Simulation summary

bare Ti(0001), surface Ti atom (bonded to H and 9 Ti; 0.1 Å below the adsorbate-free surface's top heavy atom) beside reacted hexafluoroacetylacetone (enol) (split into C5HF4O2 (on Ti), 2 × F (on Ti) and H (on Ti)), coverage 0.84 per nm²
functional: r²SCAN+rVV10
remark: other products may be lower
bond length d(Ti-H): 1.83 Å
shortest Ti-Ti bond distance: 2.73 Å
maximum bond distance r_max(Ti–Ti): 2.94 Å